[r2SCAN+rVV10] clean α-Al2O3(0001) surface with an adsorbed W_6 cluster, lowest-energy non-flat-lying structure: shortest intracluster W–W distance = 2.44 Å, d_min to surface O = 2.17 Å, total Bader charge of the cluster = 0.46 e, Hirshfeld net spin population N↑ − N↓ of the cluster = 1.8 μB, cluster–support adhesion energy, E_adh (gas-phase cluster fixed in the adsorbed geometry as reference, positive for binding) = 7.74 eV
[r2SCAN+rVV10] cluster of 5 W atoms on the clean β-Si3N4(0001) surface, lowest-energy non-flat-lying structure (remark: an atom lies within the surface; the surface is metastable, as it has a lower form): shortest intracluster W–W distance = 2.43 Å, d_min to surface N = 2.17 Å, total Bader charge of the cluster = 2.68 e, Hirshfeld net spin population N↑ − N↓ of the cluster = 0.1 μB, cluster–support adhesion energy, E_adh (gas-phase cluster fixed in the adsorbed geometry as reference, positive for binding) = 15.40 eV
[r2SCAN+rVV10] a 4-atom W cluster on monolayer 1T-HfS2, lowest flat-lying form (remark: the flat form isn't level): shortest intracluster W–W distance = 2.37 Å, d_min to surface S = 2.30 Å, total Bader charge of the cluster = 1.80 e, Hirshfeld net spin population N↑ − N↓ of the cluster = 0.0 μB, cluster–support adhesion energy, E_adh (gas-phase cluster fixed in the adsorbed geometry as reference, positive for binding) = 8.07 eV